DFT results

| Compound | Symmetry | Case | Theory | Result |
|---|---|---|---|---|
| CaYPd4Al2 | P-6m2 | - | DFT-PBEsol | density of states within about 0.4 eV of the Fermi energy 0.506 states/eV per atom |
| Ba6O5F | C2/m | P-for-O substitution (site 2 of 3), site fraction 1/15 | DFT-r2SCAN | density of states within about 0.4 eV of the Fermi energy 0.158 states/eV per atom |
| paramontroseite VO2 | Pnma | Sn substituting for V, 1 in 8 | DFT-r2SCAN | density of states within about 0.4 eV of the Fermi energy 0.372 states/eV per atom; near-EF spin polarization 99.51 %; net spin magnetisation per cell 7 μB; maximum spin magnetic moment on a single atom 1.101 μB |
| In4N3P | P3m1 | neutral P vacancy, 32-atom cell | r2SCAN+SOC | density of states within about 0.4 eV of the Fermi energy 0.102 states/eV per atom |